## tetragonal Rb4OBr2 (001) (I4/mmm), 8.5 Å thick film
HSE06 hybrid DFT results
valence band maximum below the vacuum level: 3.2 eV

## ZrP2O6F2, sheet
TASK results
valence band maximum below the vacuum level: 8.4 eV

## rhombohedral FrOsF6 (11-20) (R-3), 4.0 Å thick film
GGA-PBEsol results
valence band maximum below the vacuum level: 6.4 eV

## alpha-quartz GeO2 (P3121), (10-11) surface, 13.8 Å film
EV93 results
valence band maximum below the vacuum level: 7.1 eV

## scheelite-type LiBiF4 (001), 11.2 Å thick film
r2SCAN meta-GGA results
valence band maximum below the vacuum level: 8.1 eV

## orthorhombic Rb2PdO2 (010) (Immm), 9.2 Å thick film
DFT-LDA results
valence band maximum below the vacuum level: 3.1 eV

## Sn5S6 (C2/m), (010) surface, 16.9 Å film
r2SCAN meta-GGA results
valence band maximum below the vacuum level: 5.1 eV

## baryte (BaSO4), (001) surface, 3.6 Å thick film
r2SCAN meta-GGA results
valence band maximum below the vacuum level: 6.7 eV

## CdHg3ZnTe5 (R3m), (11-20) surface, 6.8 Å film
DFT-LDA results
valence band maximum below the vacuum level: 5.2 eV

## InGaSb2 (Pmc21), (110) surface, 11.6 Å film
DFT-LDA results
valence band maximum below the vacuum level: 4.7 eV

## tetragonal Cd4FeOSe4 (100) (I-4), 4.5 Å thick film
HSE06 hybrid DFT results
valence band maximum below the vacuum level: 5.4 eV

## triclinic ReTe2 (P-1), 2D sheet, 1 layer thick
MVS results
valence band maximum below the vacuum level: 5.1 eV

## TbTaO4 (C2/c), (010) surface, 5.5 Å film
HSE12 results
valence band maximum below the vacuum level: 8.4 eV

## 1T-HfSe2, 2D sheet, 2-layer stack
LDA+SOC results
valence band maximum below the vacuum level: 5.5 eV

## Ag3AuS2 (Ibam), (010) surface, 19.0 Å film
GGA-PBEsol results
valence band maximum below the vacuum level: 4.9 eV

## Sb2S3, neutral Sb vacancy (3-fold site) in a sheet, 30-atom cell
r2SCAN meta-GGA results
remark: doubtful
valence band maximum below the vacuum level: 5.8 eV

## orthorhombic Rb2NiSb2 (100) (Cmcm), 7.3 Å thick film
GGA-PBEsol results
valence band maximum below the vacuum level: 2.4 eV

## Sr2Nb2O7 (C2/m), (110) surface, 5.6 Å film
HSE03 results
valence band maximum below the vacuum level: 7.3 eV

## YAgS2 (P-421m), (001) surface, 4.1 Å film
HISS results
valence band maximum below the vacuum level: 7.0 eV

## BaPtGe (P213), (001) surface, 6.7 Å film
GGA-PBEsol results
valence band maximum below the vacuum level: 3.0 eV

## trigonal InAl3As3Sb (11-20) (P3m1), 10.4 Å thick film
N12-SX results
valence band maximum below the vacuum level: 5.2 eV

## Mg2Sc2MnS6 (C2/m), (110) surface, 10.4 Å film
HSE06 hybrid DFT results
valence band maximum below the vacuum level: 6.0 eV

## trigonal HfSn2Se6 (P-31m), 2D sheet, 3-layer stack
r2SCAN+D3(BJ) results
valence band maximum below the vacuum level: 6.4 eV

## CaZnAsH (R-3m), (11-20) surface, 10.2 Å film
mBEEF results
valence band maximum below the vacuum level: 4.5 eV